{"compound": "Al1 As3 Ga4 Sb2", "space_group": "R3m", "method": "HSE06", "calculated energy band gap [eV]": 0.21}
{"compound": "Nb1 Ru1 Si1", "space_group": "P4/nmm", "method": "MACE-MPA-0 (machine-learned potential)", "lowest zone-center optical phonon frequency (negative if imaginary) [1/cm]": 133.3}
{"compound": "W2N", "space_group": "P63/mmc", "system": "+1.6% biaxial strain in the (0001) plane, other dimensions held", "method": "PET-OMAD-S (machine-learned potential)", "remark": "without LO-TO splitting", "top zone-centre optical mode [1/cm]": 567}
{"compound": "C1 Ge1 V2", "space_group": "P6_3/mmc", "method": "r2SCAN", "volume per atom [Å³ per atom]": 11.7}
{"compound": "N4 Nb1 Ti1 Zr2", "space_group": "P3m1", "method": "PBEsol", "bulk modulus B [GPa]": 284}
{"compound": "Ag1 I5 Zn2", "space_group": "P1", "method": "DD-PBE0", "calculated energy band gap [eV]": 4.08}
{"compound": "VSn2S3Se3", "space_group": "R3", "system": "+2.4% biaxial strain in the (0001) plane", "method": "rVV10", "density of states within about 0.2 eV of the Fermi energy [states/eV per atom]": 0.327, "strain energy [meV per atom]": 9.085, "average in-plane stress (tensile positive) [GPa]": 2.462}
{"compound": "TiW5Si4", "space_group": "P4/mmm", "method": "MACE-MPA-0 (machine-learned potential)", "C44 [GPa]": 53.49, "Poisson's ratio (Voigt–Reuss–Hill average)": 0.360, "aggregate compressional wave velocity VP [km/s]": 5.479, "isotropic aggregate VS [km/s]": 2.565, "elastic Debye temperature θD [K]": 352.3}